Computed values

At the BEEF-vdW on rescaled rev-vdW-DF2 geometries level, I in place of one Ru atom 4.2 Å below the Al/Ru-terminated RuAl(110) surface (remark: the same calculation in rev-vdW-DF2 missed its lab check on pure metals) shows a formation energy of substitutional I on the Ru site relative to HI(g) − 1/2 H2(g) and Ru(s) of 4.04 eV.

At the rev-vdW-DF2 level, W(110) with one W atom 4.4 Å below the surface replaced by C (C relaxes off the site) (remark: this method missed its lab check on pure metals) shows a reaction energy for C substitution on the W site, consuming CH4(g) and producing 2 H2(g) and W(s) of 4.14 eV.

At the BEEF-vdW on rescaled rev-vdW-DF2 geometries level, F in place of one Si atom 2.7 Å below the Si-terminated hexagonal MoSi2(10-11) surface (F relaxes off the site) (remark: the same calculation in rev-vdW-DF2 missed its lab check on pure metals) shows a formation energy of substitutional F on the Si site relative to HF(g) − 1/2 H2(g) and Si(s) of 2.93 eV and an E_segr from a like site at 4.5 Å depth to this site (negative if exothermic) of -0.54 eV.

At the r²SCAN level, rhodium in place of an titanium atom in amorphous TiN (mean over sites) (remark: not checked against measurements; a learned potential made the glass) shows a substitutional defect formation energy (bulk Rh and bulk Ti reservoirs) of 2.92 eV.

At the PBEsol on r2SCAN geometries level, hafnium in place of an tungsten atom in amorphous WN (mean over sites) (remark: not checked against measurements; a learned potential made the glass) shows a substitutional defect formation energy (bulk Hf and bulk W reservoirs) of -2.38 eV.

According to PBEsol on r2SCAN geometries, tungsten in place of an ruthenium atom in amorphous Ru50Zr50 (mean over sites) (remark: not checked against measurements; a learned potential made the glass) has a substitutional defect formation energy (bulk W and bulk Ru reservoirs) of 1.25 eV.

According to BEEF-vdW on rescaled rev-vdW-DF2 geometries, C_Sc in Al3Sc(111) (Al/Sc-terminated, site depth 4.9 Å) (C relaxes off the site) (remark: the same calculation in rev-vdW-DF2 missed its lab check on pure metals) has a reaction energy for C substitution on the Sc site, consuming CH4(g) and producing 2 H2(g) and Sc(s) of 4.75 eV.

At the BEEF-vdW on rescaled rev-vdW-DF2 geometries level, As in place of one Rh atom in the top plane of the stepped Rh(211) surface (remark: the same calculation in rev-vdW-DF2 missed its lab check on pure metals) shows a reaction energy of As-for-Rh substitution by AsH3 gas, with 3/2 H2(g) and solid Rh as by-products of -2.87 eV and an E_segr from a like site at 4.5 Å depth to this site (negative if exothermic) of -2.14 eV.

According to r2SCAN+rVV10 on rescaled rev-vdW-DF2 geometries, Ru(10-11) with one Ru atom 4.4 Å below the surface replaced by Al (remark: the same calculation in rev-vdW-DF2 missed its lab check on pure metals) has an energy to replace one ruthenium atom with aluminum using the elemental solids as reservoirs of -0.71 eV.

According to r²SCAN, Mg on Ta's site in amorphous Ta4N5 (mean over sites) (remark: not checked against measurements; a learned potential made the glass) has a substitutional defect formation energy (bulk Mg and bulk Ta reservoirs) of 0.11 eV.

According to r2SCAN+rVV10 on rescaled rev-vdW-DF2 geometries, the IrSi(011) slab with one Pt atom substituted at the Ir site 3.5 Å below its Si-terminated surface (axes b < a < c) (remark: the same calculation in rev-vdW-DF2 missed its lab check on pure metals) has an energy to replace one iridium atom with platinum using the elemental solids as reservoirs of -0.27 eV.

At the BEEF-vdW on rescaled rev-vdW-DF2 geometries level, Sb replacing one Si atom at a depth of 3.5 Å in Ni-terminated δ-Ni2Si(100) (axes b < a < c) (remark: the same calculation in rev-vdW-DF2 missed its lab check on pure metals; the clean slab may be magnetic) shows a reaction energy of Sb-for-Si substitution by SbH3 gas, with 3/2 H2(g) and solid Si as by-products of 0.47 eV.

According to r2SCAN+rVV10 on rescaled rev-vdW-DF2 geometries, substitutional Cu at the Si site 4.2 Å below the Ru/Si-terminated CsCl-type RuSi(110) surface (remark: the same calculation in rev-vdW-DF2 missed its lab check on pure metals) has an energy to replace one silicon atom with copper using the elemental solids as reservoirs of 1.43 eV.

At the rev-vdW-DF2 level, W in place of one Si atom 0.4 Å below the Si-terminated ZrSi2(021) surface (axes c < a < b, W relaxes off the site) (remark: this method missed its lab check on pure metals; a host atom moved far off its site) shows an energy to replace one silicon atom with tungsten using the elemental solids as reservoirs of 2.11 eV and an E_segr from a like site at 5.3 Å depth to this site (negative if exothermic) of -1.14 eV.

At the BEEF-vdW on rescaled rev-vdW-DF2 geometries level, the NiSi2(111) slab with one Ta atom substituted at the Ni site 3.8 Å below its Si-terminated surface (remark: the same calculation in rev-vdW-DF2 missed its lab check on pure metals; a whole plane shifted sideways, so it may depend on the slab's size) shows a substitution energy of Ta for Ni relative to solid Ta and ferromagnetic bulk Ni of 2.46 eV.

At the r2SCAN+rVV10 on rescaled rev-vdW-DF2 geometries level, the NbSi2(10-12) slab with one Mg atom substituted at the Nb site 4.1 Å below its Si-terminated surface (remark: the same calculation in rev-vdW-DF2 missed its lab check on pure metals) shows an energy to replace one niobium atom with magnesium using the elemental solids as reservoirs of 3.11 eV.